Formula & Space group & Case & Method & Remark & Isotropic ¹⁷⁷Hf hyperfine coupling a [MHz] & Axial ¹⁷⁷Hf hyperfine coupling b (A∥ = a + 2b) [MHz] \\
\hline
ordered Hf$_{0.5}$Zr$_{0.5}$O$_{2}$ & Pc, No. 7 & H in an interstitial position neighboring Ga replacing Hf, polar orthorhombic phase, Hf and Zr in alternate (001) planes, charge +1, spin 1/2, about C1 symmetry, nucleus: Hf with 7 O at 2.02 to 2.23 Å, 2.02 Å from the atom with the most spin & r2SCAN on HSE06 geometries & a lower, rearranged state exists; the isotropic part lacks core polarization & -24.2 & 0.56 \\
monoclinic hafnium(IV) oxide & P2$_{1}$/c, No. 14 & Ba replacing Hf neighboring Ba replacing Hf, charge -1, spin 1/2, about C1 symmetry, nucleus: Hf with 7 O at 2.01 to 2.28 Å, 2.01 Å from the atom with the most spin & hybrid DFT (HSE06) & this charge is never the stable one; the isotropic part lacks core polarization & -26.2 & -0.70 \\